crystal; functional; remark; uncharged-defect formation energy (Pt-rich, μ_I from solid I) [eV]; uncharged-defect formation energy (Se-rich, μ_I from solid I) [eV]
I_Se defect in a free-standing 1T-PtSe2 monolayer; r2SCAN+rVV10; "a lower bound, as the guest's own compounds aren't counted; not checked against measurements"; 0.58; 1.11